Calculated properties

formula & system & theory & remark & result \\
\hline
substitutional Ge on the Ru site in amorphous Ru$_{50}$Ti$_{50}$ & averaged over sites & r²SCAN & not checked against measurements; a learned potential made the glass & substitutional energy with respect to bulk germanium and bulk ruthenium -0.57 eV \\
hexagonal lanthana & tin on the lanthanum site, M$_{tot}$ = 0 μ_B at q = +1, M$_{tot}$ = 1 μ_B at q = 0, metastable state at q = 0 & r²SCAN & one charge is never the lowest (negative U); the carrier changes its orbital on the way; one vibration describes it poorly; the host also self-traps holes; such barriers missed their lab check, and real ones can be far lower & hole capture barrier E$_{b}$ (classical, CCD, initial charge state q = 0) 0.26 eV \\